First-principles data

Task: estimate the r2SCAN+rVV10//rev-vdW-DF2 result for the reaction Ru(EtCp)(dmpd)* + O* → Ru(CH3C(CH)CHC(CH2)CH3)(EtCp)* + OH* on Ru(10-15) (dmpd: 2,4-dimethylpentadienyl) (remark: this method puts whole depositions too far uphill).
Answer: reaction energy relative to isolated adsorbed species, without coadsorbate interactions -1.13 eV

Q: What does rev-vdW-DF2//r2SCAN+rVV10 give for the reaction O-ZnEt* + O → O-Zn(CH2CH2)* + OH (hydrogen abstraction by a radical; following O-H* + ZnEt2 → O-ZnEt* + C2H6; the grafted Zn is bonded to one O and one OH of the surface) on hydroxylated wurtzite ZnO(0001) with 5.6×10¹⁴ cm⁻² bridging OH groups (in-plane supercell area 1.08 nm²) (remark: not checked against measurements; charge probably enters the slab's conduction band, so it's sensitive to the k-mesh and method; the polar slab has an unscreened field)?
A: The reaction energy from separated reactants to separated products is -0.95 eV and the overall reaction energy at the best site found, separated reactants to separated products is -1.10 eV.

Task: estimate the ωB97M-V//r2SCAN+rVV10 result for the reaction O-H* + SnCl4 → O-SnCl3* + HCl on amorphous SiO2 with 4.1 OH per nm² (1.45 nm² cell) (remark: not checked against measurements; one patch of a glass that a learned potential made; the slab has a lower form).
Answer: energy change of reaction from isolated reactants to adsorbed products -0.03 eV, reaction energy from the separated reactants to the separated products 0.25 eV and gaseous product desorption energy 0.28 eV

Task: estimate the RPBE//r2SCAN+rVV10 result for the reaction SiMe3(NMe2) → SiC4H12N* + CH3* (SiMe3(NMe2) = (dimethylamino)trimethylsilane) on Mo (110), bare (in-plane cell area 1.12 nm²) (remark: not checked against measurements).
Answer: reaction energy from the separated reactants to the adsorbed products, with the surface annealed -0.04 eV

Q: What does HSE06-D3(BJ)//r2SCAN+rVV10 give for the reaction OH* + BuSH → SBu* + H2O (BuSH = butanethiol) on a-InGaZnO4 slab with 6.9 surface OH per nm² (in-plane cell area 1.16 nm²) (remark: not checked against measurements; one patch of a glass that a learned potential made; the slab has a lower form)?
A: The energy change of reaction from isolated reactants to adsorbed products is -0.75 eV, the reaction energy from the separated reactants to the separated products is -0.53 eV and the gaseous product desorption energy is 0.22 eV.

Task: estimate the optB88-vdW//rev-vdW-DF2 result for the reaction cyclo[CH2CH2CH2CHCHCH]* → chd* + H* on Mo/N-terminated β-Mo2N(001) (chd: 1,3-cyclohexadiene) (remark: not checked against measurements).
Answer: reaction energy relative to isolated adsorbed species, without coadsorbate interactions -0.26 eV

Q: What does r2SCAN+rVV10//rev-vdW-DF2 give for the decomposition of adsorbed Ni(cyclo[CCHCHCHCH])(NO) to adsorbed Ni(NO) and adsorbed cyclo[CCHCHCHCH] on the Al/Ni termination of NiAl(110) (remark: this method puts whole depositions too far uphill)?
A: The reaction energy relative to isolated adsorbed species, without coadsorbate interactions is 0.99 eV.

Q: What does optB88-vdW//rev-vdW-DF2 give for the reaction AlH2* + CuI* → AlH2I* + Cu* on Al-terminated θ-CuAl2(001) (remark: this method puts whole depositions too far uphill; the surface itself rearranges)?
A: The reaction energy relative to isolated adsorbed species, without coadsorbate interactions is 0.24 eV.

Q: What does r2SCAN+rVV10 give for the reaction [C4H10O3P]H* + MoO2Cl2 → [C4H10O3P]MoO2Cl* + HCl at a full inhibitor layer of butylphosphonic acid (bound by BuPO3H2 + OH* → PC4H10O3* + H2O; 4.5 per nm²) on hydroxylated m-ZrO2(-111) surface (4.5 bridging OH/nm²) (in-plane cell area 1.33 nm²) (remark: not checked against measurements; a chelated product may be lower; the reference layer relaxed to a lower form)?
A: The energy change of reaction from isolated reactants to adsorbed products is -0.31 eV.

Q: What does r2SCAN+rVV10//rev-vdW-DF2 give for the BO(a) → B(a) + O(a) dissociation step on the Al-terminated Al3Ta(110) facet (remark: not checked against measurements)?
A: The reaction energy relative to isolated adsorbed species, without coadsorbate interactions is 0.79 eV.

Task: estimate the optB88-vdW//r2SCAN+rVV10 result for the reaction SiH2I2 → SiH2I* + I* (opening one of the surface's Si-Si bonds) on dimerized Si(100)-(2×1) surface saturated with one H atom per dimer atom (in-plane cell area 1.18 nm²) (remark: not checked against measurements).
Answer: energy change of reaction from isolated reactants to adsorbed products -0.48 eV

Task: estimate the PBE0-D3(BJ) on r2SCAN+rVV10 geometries result for the reaction Al-O + H2 → Al-H + H-O of one molecule with one Al-O bond in Al2O3 (amorphous) (for one representative 1.83 Å Al–O bond, attacked Al coordinated by 5 O, leaving O by 3 Al, at 98° and 107° to the breaking bond) (remark: the same calculation in r2SCAN+rVV10 missed its lab check on reaction energies; a learned potential made the glass; other bonds change too; the search is unsure in glasses with a metal).
Answer: energy of reaction from the separated gas molecule and glass, negative when energetically favored 1.44 eV

Q: What does r2SCAN+rVV10//rev-vdW-DF2 give for dissociation of adsorbed (CH3)3CNH2 into (CH3)3CNH* and H* on Si-terminated t-MoSi2(112) (tetragonal) (remark: not checked against measurements)?
A: The reaction energy relative to isolated adsorbed species, without coadsorbate interactions is -0.40 eV.

Task: estimate the optB88-vdW//rev-vdW-DF2 result for the reaction Al(N(CH3)2)2(EtCp)* → Al(N(CH3)2)(EtCp)* + N(CH3)2* on Al-terminated RuAl(100) (remark: this method puts whole depositions too far uphill).
Answer: reaction energy relative to isolated adsorbed species, without coadsorbate interactions 0.60 eV

Q: What does RPBE//r2SCAN+rVV10 give for the etch step (*Ge)(*GeH)2GeH + H(g) → (*GeH)2GeH2 + *Ge• (H• breaking the Ge-Ge back bond) on Ge(110), with one H on each top Ge atom (1.36 nm² cell) (remark: not checked against measurements)?
A: The ΔE_rxn from isolated reactants to product is -1.07 eV.

Task: estimate the optB88-vdW//rev-vdW-DF2 result for the reaction CH3CH2CH2* → CH3CH2CH* + H* on Rh(211) (remark: not checked against measurements).
Answer: reaction energy relative to isolated adsorbed species, without coadsorbate interactions -0.19 eV

Q: What does optB88-vdW//rev-vdW-DF2 give for the reaction Al(CH3CH(CH2)CH3)(CH3CH(CH3)O)* → Al(CH3CH(CH3)O)* + CH3CH(CH2)CH3* on Al-terminated Al3Ti(110) (remark: this method puts whole depositions too far uphill)?
A: The reaction energy relative to isolated adsorbed species, without coadsorbate interactions is 1.03 eV.

Task: estimate the r2SCAN+rVV10 result for the reaction SiMe2(nOct)(NMe2) → SiMe2(nOct)* + NMe2* (SiMe2(nOct)(NMe2) = (dimethylamino)dimethyl(octyl)silane) on Cu (111), bare (in-plane cell area 1.48 nm²) (remark: not checked against measurements).
Answer: energy change of reaction from isolated reactants to adsorbed products -1.25 eV

Task: estimate the RPBE//rev-vdW-DF2 result for the reaction cyclo[C(CH3)(SiCl)CHCHCHCH]* → cyclo[C(CH3)(Si)CHCHCHCH]* + Cl* on Si-terminated PtSi(011) (axes b < a < c) (remark: not checked against measurements; the surface itself rearranges).
Answer: reaction energy relative to isolated adsorbed species, without coadsorbate interactions -0.48 eV

Task: estimate the rev-vdW-DF2//r2SCAN+rVV10 result for the reaction B (adatom) + Si (top layer) → B (top layer) + Si (adatom) (an adatom's exchange into the top layer) on clean Si0.75Ge0.25(001)-(2×1) at the in-plane lattice constant of Si (−1.0% strain) (in-plane supercell area 2.36 nm²) (remark: not checked against measurements; one random arrangement of the alloy).
Answer: E_rxn -0.44 eV and E_rxn to the product, at the best site located -0.62 eV

Q: What does RPBE//r2SCAN+rVV10 give for the etch step (*Ge)SiF3 + F2(g) → *GeF + SiF4(g) (F2 breaking the last Si-Ge back bond; once the site has reacted with 2 F2) on Si0.5Ge0.5(100)-(2×1) surface, each dimer atom capped by one F (Si site, starting bonds (Å): F 1.56, F 1.59, F 1.59, Ge 2.36, cell 1.22 nm²) (remark: not checked against measurements; one random arrangement of the alloy)?
A: The reaction energy from the separated reactants to the separated products is -7.01 eV.

Q: What does r2SCAN on r2SCAN+rVV10 geometries give for the reaction Hf-O + HF → Hf-F + H-O of one molecule with one Hf-O bond in HfO2 (amorphous) (lowest located in a site search for this bond type) (remark: the same calculation in r2SCAN+rVV10 missed its lab check on reaction energies; a learned potential made the glass; the search is unsure in glasses with a metal; the attacked bond doesn't fully break)?
A: The energy of reaction from the separated gas molecule and glass, negative when energetically favored is -1.51 eV.

Q: What does RPBE//rev-vdW-DF2 give for the reaction Ni(acac)* + H* → Ni* + Hacac* on Ni(111) (Hacac: acetylacetone (enol), acac: acetylacetonate) (remark: this method puts whole depositions too far uphill)?
A: The reaction energy relative to isolated adsorbed species, without coadsorbate interactions is 1.63 eV.

Q: What does rev-vdW-DF2//r2SCAN+rVV10 give for the reaction [S]* + SiH(NMe2)3 → NMe2* + [S]SiH(NMe2)2* (SiH(NMe2)3 = tris(dimethylamino)silane) at a full inhibitor layer of butanethiol (bound by BuSH → C4H9* + S* + ½ H2; 2.7 per nm²) on W (110), bare (in-plane cell area 1.48 nm²) (remark: not checked against measurements; the separated products may be too high)?
A: The reaction energy from the separated reactants to the separated products is 3.65 eV.

Q: What does RPBE//rev-vdW-DF2 give for SiF3(a) → SiF2(a) + F(a) on the Si-terminated (111) face of CoSi2 (remark: not checked against measurements)?
A: The reaction energy relative to isolated adsorbed species, without coadsorbate interactions is 0.52 eV.

Task: estimate the HSE06-D3(BJ)//r2SCAN+rVV10 result for the reaction O-H* + Ru(chd)(CO)3 → O-Ru(CO)3(chd·H)* (Ru(chd)(CO)3 = tricarbonyl(1,3-cyclohexadiene)ruthenium) on a-Ta2O5 slab with 4.7 surface OH per nm² (in-plane cell area 1.27 nm²) (remark: not checked against measurements; one patch of a glass that a learned potential made; other bonds change too; the slab has a lower form).
Answer: energy change of reaction from isolated reactants to adsorbed products -0.73 eV

Q: What does RPBE//rev-vdW-DF2 give for AlHF* dissociation to AlH* + F* on the IrAl(110) surface exposing both Al and Ir (remark: this method puts whole depositions too far uphill; a bond is so stretched that an adsorbate may be little more than its pieces)?
A: The reaction energy relative to isolated adsorbed species, without coadsorbate interactions is 1.59 eV.

Task: estimate the rev-vdW-DF2 result for the reaction Ti(N(CH3)2)CpN* + H* → TiCpN* + HN(CH3)2* on N/Ti-terminated TiN(100) (remark: this method puts whole depositions too far uphill).
Answer: reaction energy relative to isolated adsorbed species, without coadsorbate interactions 0.73 eV

Task: estimate the rev-vdW-DF2//r2SCAN+rVV10 result for the reaction Mo(cht)(CO)3 → Mo(cht)(CO)2* + CO (Mo(cht)(CO)3 = tricarbonyl(cycloheptatriene)molybdenum) on a-TiO2 slab with 4.1 surface OH per nm² (in-plane cell area 1.46 nm²) (remark: not checked against measurements; one patch of a glass that a learned potential made).
Answer: energy change of reaction from isolated reactants to adsorbed products 0.33 eV, reaction energy from the separated reactants to the separated products 0.51 eV and gaseous product desorption energy 0.18 eV

Q: What does RPBE//rev-vdW-DF2 give for the reaction CH3NH* → CH3* + NH* on Ni/Si-terminated NiSi(111) (remark: not checked against measurements)?
A: The reaction energy relative to isolated adsorbed species, without coadsorbate interactions is -0.77 eV.

Task: estimate the optB88-vdW//rev-vdW-DF2 result for the reaction chain-C6* → CCCC* + C2* on Si-terminated IrSi(011) (axes b < a < c) (chain-C6: a chain of bare carbon atoms) (remark: not checked against measurements).
Answer: reaction energy relative to isolated adsorbed species, without coadsorbate interactions 0.66 eV

Q: What does r2SCAN+rVV10//rev-vdW-DF2 give for the surface reaction Hf(NH)Cl3_ads → HfCl3_ads + NH_ads at the Hf/N-terminated (100) surface of HfN (remark: this method puts whole depositions too far uphill; the program warned about an electronic state)?
A: The reaction energy relative to isolated adsorbed species, without coadsorbate interactions is 2.22 eV.